Simulation summary

Crystal & Symmetry & Method & Shear modulus [GPa] & Young's modulus [GPa] & Poisson ratio & Density [g/cm³] & Hydrostatic bulk modulus [GPa] & Universal anisotropy index \\
\hline
BeCdSi2As4 & #82 & r2SCAN & 46.0 & 115 & 0.24 & 4.64 & 74.9 & 0.42 \\
CoGaCr4S8 & F-43m & r2SCAN & 44.1 & 115 & 0.30 & 4.00 & 95.0 & 0.17 \\
SrMnZrN3 & #11 & r2SCAN & 57.5 & 138 & 0.20 & 4.95 & 65.4 & 2.5 \\
AgCuF4 & #15 & r2SCAN & 19.3 & 52.3 & 0.36 & 5.44 & 58.5 & 0.58 \\
V3Cr3C & Fd-3m & r2SCAN & 137 & 350 & 0.27 & 6.65 & 258 & 0.01 \\
SrY4Se5 & #166 & r2SCAN+rVV10 & 36.6 & 94.7 & 0.29 & 5.63 & 76.0 & 3.3 \\
K17Fe5O16 & #8 & r2SCAN+U & 22.0 & 56.9 & 0.30 & 2.84 & 46.2 & 0.14 \\
TbMn2 & Cmcm & r2SCAN & 40.0 & 96.2 & 0.20 & 7.57 & 53.5 & 0.11 \\